First-principles data

LAK on r²SCAN geometries run on amorphous In-Zn mixed oxide with a molar In-to-Zn ratio of 1:2, O atom (bonded to 3 In and 1 Zn; 3.57 Å from the defect) at interstitial H (charge +1; as a hydroxyl; nearest metals Zn at 2.3 Å, Zn at 2.5 Å, In at 2.7 Å, In at 2.7 Å and In at 2.7 Å) (remark: such values missed their lab check; a learned potential made the glass; the sign means little, as η is near 1) finished: ¹⁷O QCC (C_Q) = -1.71 MHz